Computed values

At the r2SCAN+rVV10 level, an F atom (bonded to Al of the surface) of reacted SF4 (split into F3S (on O) and F (on Al)) on clean α-Al<sub>2</sub>O<sub>3</sub>(0001) surface (coverage 0.73 per nm²) (remark: other products may be lower) shows an interatomic distance of the F-Al bond (adsorbate to substrate) of 1.70 Å and a height along the surface normal, measured from the adsorbate-free slab's topmost heavy atom of 2.1 Å.